With DFT-PBE, we obtain for the neutral nitrogen vacancy (V_N) in zinc-blende AlN (supercell size: 54 atoms) a net spin magnetisation per cell of 0.999 Bohr magnetons and a largest atomic spin magnetic moment of 0.014 Bohr magnetons.